DFT results

Crystal	Space group	System	Functional	Remark	Result
Zr₂InC	R-3m, #166	-	HISS	-	density of states within about 0.4 eV of the Fermi level 0.231 states/eV per atom
Ti₂V₂GeSi	P4mm, #99	neutral Ge monovacancy, 24-atom cell	LDA	-	density of states within about 0.4 eV of the Fermi level 0.807 states/eV per atom
gold	R-3m, #166	neutral O in an interstitial position, 27-atom cell	rVV10	doubtful	density of states within about 0.4 eV of the Fermi level 0.274 states/eV per atom
θ-Al₂Cu	-	vanadium dopant on a Cu site, 12.5% V	PBEsol	-	density of states within about 0.4 eV of the Fermi level 0.418 states/eV per atom
ZrTi₃Fe₄	P4/mmm, #123	neutral Fe monovacancy, 32-atom cell	PBEsol	-	density of states within about 0.4 eV of the Fermi level 0.509 states/eV per atom
ZrPd₂Cu	Pmmn, #59	Ta dopant on a Zr site, 1 in 8	r²SCAN+SOC	-	density of states within about 0.4 eV of the Fermi level 0.406 states/eV per atom
6R-tantalum disulfide	-	Hf dopant on a Ta site (site 1 of 2), 1 in 8	rVV10	doubtful: the cells may differ in a second way, such as a distortion that only some of them made, so their differences needn't come from the stated change	density of states within about 0.4 eV of the Fermi level 0.486 states/eV per atom
RuNi₂Cu₂Al₅	Amm2, #38	-	LDA	-	density of states within about 0.4 eV of the Fermi level 0.305 states/eV per atom
Ti₄MnCu	P4/mmm, #123	neutral Ti monovacancy (13-fold site), 24-atom cell	PBEsol	-	density of states within about 0.4 eV of the Fermi level 1.324 states/eV per atom; spin polarisation near the Fermi level -9.28 %; net spin moment of the cell 2.981 μB; largest spin moment on one atom 0.727 μB
FeRhSe₂	P-4m2, #115	Te dopant on a Se site, 25% Te	PBEsol	-	density of states within about 0.4 eV of the Fermi level 0.692 states/eV per atom
Ta2CrB2	P4/mbm	-	optB88-vdW	-	density of states within about 0.4 eV of the Fermi level 0.294 states/eV per atom
Co₆Ni₄ZnSi₁₉	C2, #5	-	PBEsol	-	density of states within about 0.4 eV of the Fermi level 0.279 states/eV per atom
Ru₃FeGa₂	P4/mmm, #123	Ge dopant on a Ga site, 1 in 8	r2SCAN	-	density of states within about 0.4 eV of the Fermi level 0.742 states/eV per atom; spin polarisation near the Fermi level -1.03 %; net spin moment of the cell 0.335 μB; largest spin moment on one atom 3.146 μB
LaAl₃Ge₂	P6₃/mmc, #194	-	rev-vdW-DF2	-	density of states within about 0.4 eV of the Fermi level 0.399 states/eV per atom
Pt₂PdTe₃Se₃	P31m, #157	-	rVV10	-	density of states within about 0.4 eV of the Fermi level 0.375 states/eV per atom; energy of mixing from Pt2PdTe6 and Pt2PdSe6 in the P-31m structure 4.406 meV/atom
PtTe	R-3m, #166	Ge dopant on a Pt site, 1 in 14	LDA	-	density of states within about 0.4 eV of the Fermi level 0.476 states/eV per atom